First-principles data

HSE06 + SOC predicts that p-type conduction in pyrochlore lutetium dititanate has a highest power factor over relaxation time (300 K) of 34 ×10¹⁰ W/(m K² s), a highest power factor over relaxation time (600 K) of 61 ×10¹⁰ W/(m K² s) and a highest power factor over relaxation time (900 K) of 64 ×10¹⁰ W/(m K² s). DFT-r2SCAN predicts that magnesium hexafluorogermanate (R-3) (at 600 K) has a frequency below which heat is carried (50%) of 74 cm-1 and a frequency below which heat is carried (90%) of 307 cm-1. DFT-r2SCAN gives W2NaRb3O8 (P-3m1) a volume of 18.5 Å³/atom. DFT-r2SCAN gives Zn4B6O12S (I-43m) a mean linear thermal expansion (100 K) of 0.6 ppm/K, a mean linear thermal expansion (200 K) of 1.9 ppm/K, a mean linear thermal expansion (300 K) of 3.2 ppm/K, a mean linear thermal expansion (400 K) of 4.2 ppm/K, a mean linear thermal expansion (500 K) of 4.9 ppm/K and a mean linear thermal expansion (700 K) of 5.6 ppm/K. DFT-r2SCAN gives ordered InAs0.25P0.75 (Amm2) a refractive indices for light polarised (along a) of 3.206, a refractive indices for light polarised (along b) of 3.202 and a refractive indices for light polarised (along c) of 3.199. r2SCAN+rVV10 predicts that ZnCu2GeTe3S (Cm) has a nearest neighbours (Cu–S) of 2.26 Å, a nearest neighbours (Ge–S) of 2.32 Å, a nearest neighbours (Zn–S) of 2.37 Å and a nearest neighbours (Cu–Te) of 2.54 Å. DFT-HSE06 predicts that PdMgY2O6 (P21/c) has an electronic permittivity of 4.80, a refractive index of 2.19, a birefringence of 0.047, a reflectance below the gap of 0.139 and an electronic polarisability of 15.2 Å³ per formula unit. DFT-r2SCAN predicts that SrGeIrO6 (P-31c) (at 600 K) has a lattice thermal conductivity (a) of 4.1 W/(m K), a lattice thermal conductivity (b) of 4.1 W/(m K) and a lattice thermal conductivity (c) of 2.0 W/(m K). r2SCAN+rVV10 gives MnZrSe3 (P21/m) a rms displacement at 298 K (Se, a) of 0.095 Å, a rms displacement at 298 K (Se, b) of 0.096 Å and a rms displacement at 298 K (Se, c) of 0.098 Å. DFT-r2SCAN predicts that FeAsSe (P21/c) has a mean on site force constant (Fe) of 268 N/m, a mean on site force constant (As) of 176 N/m and a mean on site force constant (Se) of 226 N/m. PBEsol + SOC predicts that Hf3Cu4Ge2 (P-62m) has a plasma energy (a) of 2.3 eV and a plasma energy (c) of 2.2 eV. DFT-r2SCAN gives Rb6Si10O23 (Amm2) a refractive indices for light polarised (along a) of 1.537, a refractive indices for light polarised (along b) of 1.543 and a refractive indices for light polarised (along c) of 1.541.